First-principles data

At the r²SCAN+rVV10 with HSE06 band edges level, a film of Ca(111) on SrCaSn(101) (remark: this method failed a lab check: a barrier's change between two metals on one substrate) shows a Schottky barrier height for electrons of 0.0483 eV and a Schottky barrier height for holes of 0.571 eV.

According to r²SCAN with HSE06 band edges, TaN in contact with Cd2SeTe(110) (remark: this method failed a lab check: a barrier's change between two contacts on one III–V crystal; this method failed a lab check: a barrier's change between two nitrides or other such compounds on Si or Ge) has a Schottky barrier height for electrons of -0.0297 eV and a Schottky barrier height for holes of 1.13 eV.

At the r²SCAN+rVV10 with HSE06 band edges level, P4/mmm CoPt(100) on F-43m GaN(110) (remark: this method failed a lab check: a barrier's change between two metals on one substrate) shows a Schottky barrier height for electrons of 1.09 eV and a Schottky barrier height for holes of 1.91 eV.

According to r²SCAN+rVV10 with HSE06 band edges, a film of Hf3AlN(001) on Sr3P4(110) (remark: this method failed a lab check: a barrier's change between two metals on one substrate) has a Schottky barrier height for electrons of 0.244 eV and a Schottky barrier height for holes of 1.26 eV.

At the r²SCAN+rVV10 with HSE06 band edges level, a film of W2C(111) on SiO2(001) (I-42d) (remark: this method failed a lab check: a barrier's change between two metals on one substrate) shows a Schottky barrier height for electrons of 3.22 eV and a Schottky barrier height for holes of 4.61 eV.

According to r²SCAN+rVV10 with HSE06 band edges, Cu(111)/monoclinic tungsten trioxide-structured WO3(−101) has a Schottky barrier height for electrons of 0.0227 eV.

At the r²SCAN+rVV10 with HSE06 band edges level, Ru(0001)/trigonal boria-structured B2O3(01−11) shows a Schottky barrier height for electrons of 3.47 eV.

At the r²SCAN+rVV10 with HSE06 band edges level, a film of Pd(110) on CdTe(110) (remark: this method failed a lab check: a barrier's change between two metals on one substrate) shows a Schottky barrier height for electrons of 0.198 eV and a Schottky barrier height for holes of 1.09 eV. Experiment gives Pd on CdTe a Schottky barrier for electrons of 0.86 eV (300 K, n-type; average where reported values spread).

According to r²SCAN+rVV10 with HSE06 band edges, Fm-3m Pd(100) on Pnma Sb2Se3(100) (remark: this method failed a lab check: a barrier's change between two metals on one substrate) has a Schottky barrier height for electrons of 1.04 eV and a Schottky barrier height for holes of 0.297 eV.

At the r²SCAN+rVV10 with HSE06 band edges level, I4/mmm Gd2BiO2(101) on Ia-3 Y2O3(110) (remark: this method failed a lab check: a barrier's change between two metals on one substrate; 4f levels left out) shows a Schottky barrier height for electrons of 2.11 eV and a Schottky barrier height for holes of 3.57 eV.

According to r²SCAN+rVV10 with HSE06 band edges, a Ni(100) contact to single-layer WS2 (remark: this method failed a lab check: a barrier's change between two contacts, against spectra) has a Schottky barrier height for electrons of 0.848 eV and a Schottky barrier height for holes of 1.22 eV.

At the r²SCAN+rVV10 with HSE06 band edges level, a film of TiN(100) on BaMgF4(010), coincidence cell 2 (remark: this method failed a lab check: a barrier's change between two metals on one substrate) shows a Schottky barrier height for electrons of 1.84 eV and a Schottky barrier height for holes of 7.63 eV.